When KSr₄B₃O₉ in Ama2 is calculated with r2SCAN, the conduction-band effective mass is 0.52 mₑ. We ran r2SCAN on Tl₃KCs₂F₆ in C2/m and found that its conduction-band effective mass is 0.98 mₑ. We ran r²SCAN+rVV10 on C₂₀S₂F₁₄ in C2/m and found that its conduction-band effective mass is 2.10 mₑ. When RbRhSeS in R3m is calculated with r2SCAN, the conduction-band effective mass is 0.40 mₑ. When Ag₈GeTe₆ in P1 is calculated with r²SCAN+rVV10, the conduction-band effective mass is 0.33 mₑ. When Bi6TeO12 in R-3 is calculated with r2SCAN, the conduction-band effective mass is 1.10 mₑ. We ran r²SCAN+rVV10 on In₂PrCl₅ in Pnma and found that its conduction-band effective mass is 0.90 mₑ. We ran r2SCAN on NpCa₄N₄ in C2/m and found that its conduction-band effective mass is 3.30 mₑ. We ran r²SCAN+rVV10 on Cu₃FrS₂ in P-3m1 and found that its conduction-band effective mass is 0.45 mₑ. We ran r²SCAN+rVV10 on Ag₂TeSeS₂ in Cc and found that its conduction-band effective mass is 0.61 mₑ. When Ta₆Ba₃Si₄O₂₆ in P-62m is calculated with r2SCAN, the conduction-band effective mass is 1.20 mₑ. We ran r2SCAN on tetragonal SrC₂ in I4/mmm and found that its conduction-band effective mass is 0.48 mₑ. We ran r²SCAN+rVV10 on PuPb₂TlBr₈ in P2/m and found that its conduction-band effective mass is 13.00 mₑ. When TcSr₃Na₃O₈ in R-3m is calculated with r2SCAN, the conduction-band effective mass is 3.40 mₑ. We ran r²SCAN+rVV10 on PuLa₃K₄S₈ in R-3m and found that its conduction-band effective mass is 11.00 mₑ. When TlCuTcBr6 in P312 is calculated with r²SCAN+rVV10, the conduction-band effective mass is 4.10 mₑ. We ran r2SCAN on NbSmNaKO₅ in P4/nmm and found that its conduction-band effective mass is 0.87 mₑ. When AgCdInS3 in Cm is calculated with r²SCAN+rVV10, the conduction-band effective mass is 0.14 mₑ. We ran r²SCAN+rVV10 on ScNiBaSe₃ in P-1 and found that its conduction-band effective mass is 3.00 mₑ. When Cs2NdTmSe4 in P2/m is calculated with r²SCAN+rVV10, the conduction-band effective mass is 0.48 mₑ. When Sm₂Si₂O₇ in P2₁/c is calculated with r2SCAN, the conduction-band effective mass is 2.20 mₑ. When Rb₂ZnSe₂O₆ in R-3m is calculated with r2SCAN, the conduction-band effective mass is 0.59 mₑ. We ran r2SCAN on InYLi₂S₄ in P2/m and found that its conduction-band effective mass is 0.49 mₑ. When BiLi₄Cs₂As in Pmm2 is calculated with r²SCAN+rVV10, the conduction-band effective mass is 0.24 mₑ. When LiMnSO₄F in P-1 is calculated with r²SCAN+U, the conduction-band effective mass is 0.60 mₑ. When PdNa₂Te₂ in Cmc2₁ is calculated with r²SCAN+rVV10, the conduction-band effective mass is 0.49 mₑ. When Ta₂LaRbO₇ in P4/mmm is calculated with r2SCAN, the conduction-band effective mass is 0.57 mₑ. When Sr₂GeO₄ in I4/mmm is calculated with r2SCAN, the conduction-band effective mass is 0.43 mₑ. When FeK₆Br₈ in I4/mmm is calculated with r²SCAN+U+rVV10, the conduction-band effective mass is 38.00 mₑ. We ran r²SCAN+rVV10 on C4H6N2O4S in P-1 and found that its conduction-band effective mass is 3.10 mₑ. When C₁₂H₁₅N₅O₃ in P-1 is calculated with r²SCAN+rVV10, the conduction-band effective mass is 6.10 mₑ. We ran r²SCAN+rVV10 on C₁₃H₂₂O in P-1 and found that its conduction-band effective mass is 6.60 mₑ.